First-principles data

crystal & system & theory & remark & result \\
\hline
hydroxylated α-Al2O3(0001), with 15.3 bridging OH per nm² & C atom (bonded to H, 2 C and Mg; one of 3 alike) of intact adsorbed MgCp2, coverage 0.73 per nm² & r2SCAN+rVV10 & partly dissociated, with a bond stretched by over 18% & bond distance R(C–H) 1.08 Å; shortest C–C bond length 1.41 Å; longest C–C bond length 1.44 Å; bond distance R(C–Mg) 2.36 Å; height relative to the topmost heavy atom of the surface before adsorption 2.9 Å \\
bare Ir(111) slab & C atom (bonded to H, O and 2 C; one of 4 alike) of intact adsorbed Ti(OiPr)4, coverage 0.63 per nm² & r2SCAN+rVV10 & - & bond distance R(C–H) 1.12 Å; bond distance R(C–O) 1.44 Å; carbon–carbon bond length 1.51 Å; height relative to the topmost heavy atom of the surface before adsorption 2.9 Å \\